Computed values

crystal  case  theory  remark  passivation reaction energy (negative if exothermic) exchanging atoms with grey As and Si (Fermi level at mid-gap of amorphous Si3N4) [eV]
Si dangling-bond center (•Si≡N3) with its Si replaced by As near the interface between SiO2 and the underlying Si3N4  2.0 angstroms inside the Si3N4 (amorphous) from interface 1  HISS  one site in one model; not checked against measurements  0.86